Simulation summary

orthorhombic LiVWS₄ (Pmma, orthorhombic), gap: G0W0, wavelength: 589, thickness: 30 by r2SCAN+rVV10 with independent particles and G0W0's gap, at long wavelengths -> n(0) (IPA) 3.44, long-wavelength birefringence in the independent-particle approximation 0.939
tetragonal Nb₃B₂ (P4/mbm, tetragonal) by r2SCAN -> bulk elastic modulus 245 GPa
orthorhombic cadmium thioaluminate (Imma, orthorhombic) by r2SCAN -> enthalpy of formation -1.12 eV atom⁻¹
trigonal LiCr(TeO₃)₂ (P3, trigonal) by r2SCAN+U (remark: without LO-TO splitting) -> highest phonon wavenumber at q = 0 (without LO–TO splitting) 844 1/cm
NiV2O6 (P21/c) by r2SCANh -> calculated E_g 2.70 eV
tetragonal Ag₃SbTe₄ (I4̄2m, tetragonal), temperature: 300, bands: hse06, doping: 20 by Boltzmann transport with scattering in proportion to the density of states (r2SCAN's bands fitted to HSE06's, with spin-orbit coupling) -> thermoelectric power for 10²⁰ electrons/cm³ at 300 K assuming a relaxation time inversely proportional to the density of states -20 μV/K, p-type Seebeck coefficient S (10²⁰ cm⁻³, 300 K, DOS-proportional scattering) 39 μV/K
orthorhombic ScSbS₃ (Pnma, orthorhombic) by r2SCAN -> calculated density 3.69 g/cm^3, signed distance to the hull of all other phases (positive above) 1 meV per atom, cohesion energy 4.34 eV atom⁻¹
monoclinic Ga₄TiO₈ (C2/m, monoclinic) by r2SCAN -> enthalpy of formation -2.37 eV atom⁻¹
cubic Bi₁₃O₂₀ (I23, cubic) by r2SCAN (remark: the magnetic order is undecided) -> maximum local magnetic moment 0.19 μ_B, saturation magnetisation μ_0M_s 0.02 T, energy gain of the FM state over the most stable alternative spin configuration 0.0 meV per magnetic atom
rhombohedral Hf₆NbN₇ (R3̄, rhombohedral) by r2SCAN -> calculated E_g 0.00 eV
hexagonal Mg₁₃GeO₁₂ (P6₃/mmc, hexagonal) by r2SCAN, from the optical spectrum -> free-carrier plasma energy 3.27 eV
GaAl4 (R-3m) by r2SCAN -> square root of the Fermi-surface average of v_F² 14.52 10⁵ m/s, plasma energy along the a direction 11.21 eV, b-axis plasma energy ħω_p 11.21 eV, c-axis plasma frequency 11.37 eV
ScCr2Nb3O12 (P2/c) by r2SCAN -> maximum local magnetic moment 2.40 μ_B, saturation magnetisation μ_0M_s 0.00 T, energy gain of the FM state over the most stable alternative spin configuration -2 meV per magnetic atom
Sm5Bi6 (P4/nmm) by r2SCAN+rVV10 -> mean atomic volume 32.2 Å^3/atom
cubic Ga₄SbSi₃P₃N₁₂ (P4̄3n, cubic), (110) facet by r2SCAN -> VBM depth below vacuum 5.91 eV
orthorhombic K₇GaAs₂ (Immm, orthorhombic) by r2SCAN -> mean atomic volume 53.5 Å^3/atom